DFT results

## gaseous RuI(CO)4⁺, singlet, cation of: tetracarbonyliodoruthenium
ωB97X-D3(BJ) results
largest C-Ru-I angle: 160 degrees